{"formula": "KInI3", "sg": "R-3", "xc": "DFT-PBEsol", "wavenumber of the lowest-lying optical phonon at the Brillouin zone centre (negative if imaginary) [cm^-1]": 26.02}
{"formula": "HgInPTe", "sg": "R3m", "xc": "PET-OMat-S (machine-learned potential)", "formation energy per atom [eV atom⁻¹]": -0.14}
{"formula": "SmB5C", "sg": "P4mm", "xc": "SevenNet-l3i5 (machine-learned potential)", "elastic stiffness constant C44 [GPa]": 31.18, "Poisson's ratio (Hill)": 0.338, "polycrystalline longitudinal elastic wave velocity vl [km/s]": 6.808, "aggregate shear-wave velocity VS [km/s]": 3.368, "Debye temperature (elastic) [K]": 527.0}
{"formula": "Mg2Ir2Ga3", "sg": "C2/m", "xc": "DFT-PBEsol", "V/N [Å^3/atom]": 16.8}